DFT results

With r2SCAN, we obtain for Pt₂Pd₃Fe₃ (#21) a magnetic moment of 1.45 μB per atom.
With r2SCAN, we obtain for YGe₃N₃ (#14) a magnetic moment of 0.00 μB per atom.
With r2SCAN, we obtain for AlAg₃Ge₂ (#11) a magnetic moment of 0.00 μB per atom.
Calculations on Tl2S (P-3m1) with r²SCAN+rVV10 yield a magnetic moment of 0.00 μB per atom.
With r2SCAN, we obtain for IrBaO₄ (#2) (remark: the magnetic order is undecided) a magnetic moment of 0.00 μB per atom.
Calculations on TiYLaO₅ (#14) with r²SCAN+rVV10 yield a magnetic moment of 0.00 μB per atom.
With r2SCAN, we obtain for trirutile-type magnesium bismuthate a magnetic moment of 0.00 μB per atom.
With r2SCAN, we obtain for Pd₅CoSi₃ (#38) a magnetic moment of 0.12 μB per atom.
Calculations on SnCo₁₀B₃ (#225) with r2SCAN yield a magnetic moment of 0.81 μB per atom.
Calculations on Sn₅Ge₄ (#147) with r2SCAN yield a magnetic moment of 0.00 μB per atom.
With PBEsol, we obtain for GaMoIr₂ (#139) (remark: the magnetic order is undecided) a magnetic moment of 0.16 μB per atom.
With r2SCAN, we obtain for AlPt₃O₂ (#166) (remark: the magnetic order is undecided) a magnetic moment of 0.18 μB per atom.